Simulation summary

C4GeSi3Sn2 [Cm]
functional: PBEsol
remark: doubtful: it relaxed to a cell whose proportions differ from the given one's by over 8%
density of states within about 0.2 eV of the Fermi level: 0.116 states/eV per atom

AgCo3 [Pmmm], ε_biax = -1.5% in the (001) plane
functional: PBEsol
density of states within about 0.2 eV of the Fermi level: 1.118 states/eV per atom
mean Fermi velocity: 2.619 10⁵ m/s
spin polarisation near the Fermi level: -72.61 %
largest spin moment on one atom: 1.665 μB
mean in-plane stress, positive in tension: -3.791 GPa

hexagonal nickel nitride
functional: r²SCAN
density of states within about 0.2 eV of the Fermi level: 0.572 states/eV per atom

Ge4SSe2Te [Pmm2]
functional: r²SCAN
density of states within about 0.2 eV of the Fermi level: 0.007 states/eV per atom

beta-tin Si [I41/amd]
functional: revPBE
density of states within about 0.2 eV of the Fermi level: 0.355 states/eV per atom
mean Fermi velocity: 12.65 10⁵ m/s

AgSn [P-6m2]
functional: AM05
density of states within about 0.2 eV of the Fermi level: 0.333 states/eV per atom
mean Fermi velocity: 12.14 10⁵ m/s

BiNa2SbSc [P4/nmm], ε_biax = +0.8% in the (001) plane
functional: PBE
density of states within about 0.2 eV of the Fermi level: 0.804 states/eV per atom

SeTeZr [P3m1]
functional: rev-vdW-DF2
density of states within about 0.2 eV of the Fermi level: 0.230 states/eV per atom
mean Fermi velocity: 3.919 10⁵ m/s

antiperovskite CCdNi3
functional: PBEsol
density of states within about 0.2 eV of the Fermi level: 0.835 states/eV per atom

δ-TiH2 [Fm-3m]
functional: PBEsol
density of states within about 0.2 eV of the Fermi level: 0.563 states/eV per atom
mean Fermi velocity: 1.952 10⁵ m/s

CeMg [Pm-3m], +2.4% uniaxial deformation along [001], cell otherwise fixed
functional: PW91
remark: doubtful
density of states within about 0.2 eV of the Fermi level: 3.659 states/eV per atom

C5Si3 [P3m1], 2 GPa
functional: PBEsol
density of states within about 0.2 eV of the Fermi level: 0.196 states/eV per atom

InGaSbAs3 [P3m1], on the lattice of InGaAlAs3
functional: WC
density of states within about 0.2 eV of the Fermi level: 0.486 states/eV per atom

As2BIn [P3m1]
functional: LDA
density of states within about 0.2 eV of the Fermi level: 0.175 states/eV per atom
mean Fermi velocity: 4.216 10⁵ m/s

L10 GaTi, 3 GPa
functional: PBE
density of states within about 0.2 eV of the Fermi level: 0.706 states/eV per atom
mean Fermi velocity: 4.217 10⁵ m/s

FeMn2Pt3 [Cmmm]
functional: LDA
remark: doubtful
density of states within about 0.2 eV of the Fermi level: 1.241 states/eV per atom
spin polarisation near the Fermi level: 29.07 %

B2 rhodium aluminide [Pm-3m]
functional: LDA
density of states within about 0.2 eV of the Fermi level: 0.273 states/eV per atom
mean Fermi velocity: 5.625 10⁵ m/s

CuTi [R-3m]
functional: PBEsol
density of states within about 0.2 eV of the Fermi level: 1.241 states/eV per atom
mean Fermi velocity: 3.244 10⁵ m/s

AlI2P2Sb [P2/m]
functional: PBEsol
density of states within about 0.2 eV of the Fermi level: 0.421 states/eV per atom

1T-tantalum diselenide
functional: rev-vdW-DF2
density of states within about 0.2 eV of the Fermi level: 0.516 states/eV per atom
mean Fermi velocity: 5.301 10⁵ m/s

Al3NPSb [P3m1], +1.5% uniaxial strain along [11-20]
functional: LDA
density of states within about 0.2 eV of the Fermi level: 0.232 states/eV per atom
energy relative to the unstrained cell: 0.952 meV/atom
uniaxial stress, positive in tension: 1.211 GPa

L12 Cu3Pd [Pm-3m], ε_biax = +1% in the (001) plane
functional: LDA
density of states within about 0.2 eV of the Fermi level: 0.366 states/eV per atom
energy relative to the unstrained cell: 0.981 meV/atom
mean in-plane stress, positive in tension: 1.583 GPa

CrSi6Ta2 [C222]
functional: PBEsol
density of states within about 0.2 eV of the Fermi level: 0.396 states/eV per atom

AlGaSc2 [Cmmm], ε_biax = +1.6% in the (100) plane
functional: optB86b-vdW
density of states within about 0.2 eV of the Fermi level: 0.659 states/eV per atom
mean Fermi velocity: 3.067 10⁵ m/s